At the DFT-HSE06 level, Mg on Al's site next to a vacancy of Al in wurtzite AlN (space group P63mc) (charge -1, spin 3/2, about Cs symmetry, nucleus: Al with 4 N at 1.83 to 1.90 Å, 1.83 Å from the atom with the most spin, mean of 2 alike) (remark: the isotropic part lacks core polarization) shows a smallest-magnitude principal value of the ²⁷Al hyperfine tensor of -8.23 MHz, a ²⁷Al principal hyperfine constant A$_{ii}$ (middle in magnitude) of -9.66 MHz and a ²⁷Al principal hyperfine constant A$_{ii}$ (largest in magnitude) of -9.93 MHz.